[DFT (PBEsol)] ordered Ta₀.₅Nb₀.₅W in C2/m: E_f = -0.06 eV atom⁻¹
[HSE06 hybrid DFT] ScAl₃Ga₂N₆ in P3m1 (remark: without LO-TO splitting): highest phonon wavenumber at q = 0 (without LO–TO splitting) = 839 cm⁻¹
[HSE06+D3] H₆O₂ICl in R3m, -3% biaxial strain in the (0001) plane: computed bandgap = 5.55 eV
[r2SCAN meta-GGA] BaMg₂Sb₂ in I4/mmm: computed bandgap = 0.73 eV
[HSE06 hybrid DFT] ordered Mg₀.₂Zn₀.₈S₀.₄Se₀.₆ in R3m: theoretical density = 4.344 g cm⁻³, mean nearest-neighbour distance = 2.413 Å, unit-cell edge length a = 3.988 Å, c = 48.87 Å, mean bond length between the Mg site and its 4 nearest neighbours = 2.475 Å
[HSE06+D3] ordered GaTe₀.₅S₀.₅ in P6₃mc, at 1 GPa: relative volume variation = -4.597 %
[MS-PBEl] FeSi₂ in Fm3̄m: density of states within about 0.2 eV of the Fermi energy = 0.876 states/eV per atom, Fermi velocity averaged over the Fermi surface = 4.143 10⁵ m/s
[HSE06 hybrid DFT] SrZn₂Y in Fm3̄m: volume per atom = 26.2 Å3/atom